TlNbF6 [Fm-3m]
functional: r2SCAN + spin-orbit coupling
hole-band spin splitting: 0.00 meV
valence-band spin-splitting strength αv: 0.00 eV Å
conduction-band spin-orbit splitting ΔSO: 0.14 eV
spin splitting of the conduction band: 0.00 meV
CB spin-splitting coefficient α: 0.00 eV Å

Ba2FeRuO6 [Fm-3m]
functional: r2SCAN+U
magnetization M: 0.00 μB per atom

Zn3Mn2Ta4O16 [P1]
functional: r2SCAN+U
magnetization M: 0.00 μB per atom

La2MgRh4Si3 [P-4m2]
functional: r2SCAN
orbital-resolved DOS at EF for La 5d (eV⁻¹ per La atom): 1.03
orbital-resolved DOS at EF for La 4f (eV⁻¹ per La atom): 0.11
orbital-resolved DOS at EF for Rh 4d (eV⁻¹ per Rh atom): 0.52
orbital-resolved DOS at EF for Si 3p (eV⁻¹ per Si atom): 0.65